Simulation summary

## tetragonal Rb₂Sc₂As₂O (#139)
r²SCAN+rVV10 results
electrons per atom (filled shells, Rb 4p): 6.0
band centre from the valence band top (filled shells, Rb 4p): -11.82 eV
electrons per atom (filled shells, Sc 3d): 1.5
band centre from the valence band top (filled shells, Sc 3d): -2.63 eV
electrons per atom (filled shells, As 4s): 1.7
band centre from the valence band top (filled shells, As 4s): -9.58 eV

## trigonal PdPtTeO₆ (#163)
r2SCAN meta-GGA results
electrons per atom (filled shells, Te 5p): 1.3
band centre from the valence band top (filled shells, Te 5p): -6.45 eV
electrons per atom (filled shells, O 2p): 4.9
band centre from the valence band top (filled shells, O 2p): -3.87 eV

## monoclinic Sr₂YSnO₆ (#14)
r2SCAN meta-GGA results
electrons per atom (filled shells, O 2p): 5.1
band centre from the Fermi level (filled shells, O 2p): -1.37 eV

## orthorhombic CaY₃Ga₂ (#26)
r2SCAN meta-GGA results
electrons per atom (filled shells, Y 4d): 2.1
band centre from the Fermi level (filled shells, Y 4d): -1.65 eV
electrons per atom (filled shells, Ga 4s): 1.3
band centre from the Fermi level (filled shells, Ga 4s): -6.30 eV
electrons per atom (filled shells, Ga 4p): 2.8
band centre from the Fermi level (filled shells, Ga 4p): -1.72 eV

## orthorhombic La₇Pt₂In₂ (#44)
r2SCAN meta-GGA results
electrons per atom (filled shells, La 5d): 2.1
band centre from the Fermi level (filled shells, La 5d): -1.54 eV
electrons per atom (filled shells, La 4f): 0.1
band centre from the Fermi level (filled shells, La 4f): -1.57 eV
electrons per atom (filled shells, Pt 5d): 8.8
band centre from the Fermi level (filled shells, Pt 5d): -3.59 eV

## orthorhombic UNi₅Si₃ (#62)
r2SCAN meta-GGA results
electrons per atom (filled shells, Si 3p): 3.0
band centre from the Fermi level (filled shells, Si 3p): -4.14 eV

## Cs2TlPaBr8 (P2/m)
r²SCAN+rVV10 results
electrons per atom (filled shells, Cs 5p): 6.0
band centre from the valence band top (filled shells, Cs 5p): -7.60 eV
electrons per atom (filled shells, Tl 6s): 2.0
band centre from the valence band top (filled shells, Tl 6s): -3.66 eV
electrons per atom (filled shells, Tl 6p): 0.8
electrons per atom (filled shells, Pa 6d): 2.6

## FeRh2Pt (Pmm2)
r2SCAN meta-GGA results
electrons per atom (filled shells, Fe 3d): 6.4
band centre from the Fermi level (filled shells, Fe 3d): -3.58 eV
electrons per atom (filled shells, Rh 4d): 8.2
band centre from the Fermi level (filled shells, Rh 4d): -2.93 eV
electrons per atom (filled shells, Pt 5d): 8.9
band centre from the Fermi level (filled shells, Pt 5d): -3.87 eV

## monoclinic Pd₂InSi (#14)
r2SCAN meta-GGA results
electrons per atom (filled shells, Pd 4d): 9.3
band centre from the Fermi level (filled shells, Pd 4d): -3.80 eV
electrons per atom (filled shells, In 5s): 1.2
band centre from the Fermi level (filled shells, In 5s): -5.63 eV
electrons per atom (filled shells, In 5p): 1.9
band centre from the Fermi level (filled shells, In 5p): -3.40 eV

## monoclinic BaLaF₅ (#15)
r2SCAN meta-GGA results
electrons per atom (filled shells, F 2p): 5.7
band centre from the valence band top (filled shells, F 2p): -0.96 eV

## pyrochlore Pb₂Rh₂O₇
r2SCAN meta-GGA results
electrons per atom (filled shells, Pb 6s): 1.3
band centre from the valence band top (filled shells, Pb 6s): -6.77 eV
electrons per atom (filled shells, Pb 6p): 0.9
band centre from the valence band top (filled shells, Pb 6p): -4.29 eV
electrons per atom (filled shells, Rh 4d): 7.0
band centre from the valence band top (filled shells, Rh 4d): -2.67 eV

## rhombohedral KTlSr₂Br₆ (#146)
r²SCAN+rVV10 results
electrons per atom (filled shells, K 3p): 6.0
band centre from the valence band top (filled shells, K 3p): -12.08 eV
electrons per atom (filled shells, Tl 6s): 2.0
band centre from the valence band top (filled shells, Tl 6s): -3.12 eV
electrons per atom (filled shells, Tl 6p): 0.8
electrons per atom (filled shells, Br 4p): 5.7

## hexagonal Mo₂GeB (#194)
r2SCAN meta-GGA results
electrons per atom (filled shells, B 2p): 2.3
band centre from the Fermi level (filled shells, B 2p): -4.23 eV

## ThRu3B2 (P6/mmm)
r2SCAN meta-GGA results
electrons per atom (filled shells, Th 6d): 2.5
band centre from the Fermi level (filled shells, Th 6d): -2.87 eV
electrons per atom (filled shells, Th 5f): 0.7
band centre from the Fermi level (filled shells, Th 5f): -1.66 eV
electrons per atom (filled shells, Ru 4d): 7.2
band centre from the Fermi level (filled shells, Ru 4d): -2.57 eV

## Ni2AuSe4 (P-1)
r2SCAN meta-GGA results
electrons per atom (filled shells, Ni 3d): 8.7
band centre from the Fermi level (filled shells, Ni 3d): -2.22 eV
electrons per atom (filled shells, Au 5d): 9.4
band centre from the Fermi level (filled shells, Au 5d): -4.55 eV
electrons per atom (filled shells, Se 4p): 4.4
band centre from the Fermi level (filled shells, Se 4p): -3.79 eV

## rhombohedral Ba₃Pd₇B₂ (#166)
r2SCAN meta-GGA results
electrons per atom (filled shells, Ba 5p): 5.9
band centre from the Fermi level (filled shells, Ba 5p): -13.90 eV
electrons per atom (filled shells, Pd 4d): 9.3
band centre from the Fermi level (filled shells, Pd 4d): -3.25 eV
electrons per atom (filled shells, B 2p): 2.5
band centre from the Fermi level (filled shells, B 2p): -4.17 eV